DFT results

non-crystalline In–Ga–Zn oxide with [In]:[Ga]:[Zn] = 2:3:1, metal atom (of those within 4 Å) whose 1s level changes most at interstitial H (charge +1) / r2SCAN (remark: such values missed their lab check; a learned potential made the glass; some sites include a lasting rearrangement of the glass) / arithmetic mean of the unsigned ⁷¹Ga quadrupole couplings C_Q (eQV_zz/h) at 20 such gallium sites: 17.8 MHz / lowest gallium-71 quadrupolar coupling magnitude C_Q across 20 sites where the atom is gallium: 4.8 MHz / ⁷¹Ga nuclear quadrupole coupling constant C_Q (largest absolute value, 20 sites with Ga in that position): 34.9 MHz / 1σ scatter in the magnitude of C_Q(⁷¹Ga) over 20 sites occupied by Ga: 6.8 MHz / ⁷¹Ga mean absolute C_Q over 16 sites bonded to 4 O: 19.3 MHz / ⁷¹Ga mean absolute C_Q over 3 sites bonded to 5 O: 9.5 MHz
amorphous In-Ga-O with In:Ga = 1:2, nearest metal to an H on metal at interstitial H (charge -1) / r2SCAN (remark: such values missed their lab check; a learned potential made the glass; some sites include a lasting rearrangement of the glass; most sites probably have a lower form) / arithmetic mean of the unsigned ⁷¹Ga quadrupole couplings C_Q (eQV_zz/h) at 22 such gallium sites: 20.5 MHz / lowest gallium-71 quadrupolar coupling magnitude C_Q across 22 sites where the atom is gallium: 10.1 MHz / ⁷¹Ga nuclear quadrupole coupling constant C_Q (largest absolute value, 22 sites with Ga in that position): 35.4 MHz / 1σ scatter in the magnitude of C_Q(⁷¹Ga) over 22 sites occupied by Ga: 8.0 MHz / mean absolute value of the quadrupole coupling C_Q of ⁷¹Ga at the 8 sites bonded to 3 O atoms and 1 H atoms: 24.9 MHz / mean absolute value of the quadrupole coupling C_Q of ⁷¹Ga at the 12 sites bonded to 4 O atoms and 1 H atoms: 16.0 MHz
non-crystalline In–Ga–Zn oxide with [In]:[Ga]:[Zn] = 2:1:3, nearest metal to an H on metal at an O vacancy holding one H (charge -1; with two electrons trapped on metals) / HSE06 on r2SCAN geometries (remark: such values missed their lab check; a learned potential made the glass; most sites may ionize in a larger cell; some sites aren't minima in HSE06; some sites include a lasting rearrangement of the glass; most sites are probably less stable than at charge +1) / arithmetic mean of the unsigned ⁷¹Ga quadrupole couplings C_Q (eQV_zz/h) at 4 such gallium sites: 18.3 MHz / lowest gallium-71 quadrupolar coupling magnitude C_Q across 4 sites where the atom is gallium: 13.9 MHz / ⁷¹Ga nuclear quadrupole coupling constant C_Q (largest absolute value, 4 sites with Ga in that position): 26.3 MHz / 1σ scatter in the magnitude of C_Q(⁷¹Ga) over 4 sites occupied by Ga: 5.4 MHz
amorphous In-Ga oxide (In:Ga = 1:5), metal with a share of the trapped electrons at an O vacancy (charge 0) / LAK on r2SCAN geometries (remark: such values missed their lab check; a learned potential made the glass; some sites include a lasting rearrangement of the glass) / arithmetic mean of the unsigned ⁷¹Ga quadrupole couplings C_Q (eQV_zz/h) at 50 such gallium sites: 23.1 MHz / lowest gallium-71 quadrupolar coupling magnitude C_Q across 50 sites where the atom is gallium: 9.6 MHz / ⁷¹Ga nuclear quadrupole coupling constant C_Q (largest absolute value, 50 sites with Ga in that position): 36.1 MHz / 1σ scatter in the magnitude of C_Q(⁷¹Ga) over 50 sites occupied by Ga: 6.0 MHz / ⁷¹Ga mean absolute C_Q over 40 sites bonded to 3 O: 23.6 MHz / ⁷¹Ga mean absolute C_Q over 10 sites bonded to 4 O: 21.3 MHz